Simulation summary

Within r2SCAN, Mo2Mn3Fe [No. 194] is found to have an unscreened free-carrier plasma energy ħω_p of 2.48 eV, a first (lowest) plasmon energy of 10.13 eV, a solar absorptivity of the opaque material of 36 %, a daylight transmittance of a 10 nm film of 11 % and an interband ε2 averaged over 800–2500 nm of 60.
Within r2SCAN, Ta2W3Mo2 [R-3m] is found to have an unscreened free-carrier plasma energy ħω_p of 6.16 eV, a minimum unscreened plasma energy over polarizations of 5.76 eV, a first (lowest) plasmon energy of 15.36 eV, a negative of the ratio of the real to the imaginary part of the permittivity at 633 nm of 0.07, a solar absorptivity of the opaque material of 36 % and a daylight transmittance of a 10 nm film of 18 %.
Within r2SCAN, Na3CuAs3 [No. 12] is found to have an unscreened free-carrier plasma energy ħω_p of 2.65 eV, a minimum unscreened plasma energy over polarizations of 1.96 eV, a first (lowest) plasmon energy of 14.58 eV, a solar absorptivity of the opaque material of 66 %, a daylight transmittance of a 10 nm film of 48 % and a spectral width of the hyperbolic regime of 0.18 eV.
Ca2Pt [No. 225] was studied in r2SCAN, where its unscreened free-carrier plasma energy ħω_p equals 2.59 eV, its first (lowest) plasmon energy equals 2.92 eV, its extent of the optically clear region above the plasmon energy equals 0.00 eV, its negative of the ratio of the real to the imaginary part of the permittivity at 633 nm equals 0.59, its solar absorptivity of the opaque material equals 41 % and its daylight transmittance of a 10 nm film equals 37 %.